Simulation summary

Q: What does HSE06 give for a Ni atom occupying a Pd lattice site (NiPd) (site 4 of 4) in TaPd$_3$ (P2$_1$/m) (1 in 24)?
A: The electronic density of states near the Fermi level (within about 0.4 eV) is 0.324 states/eV per atom.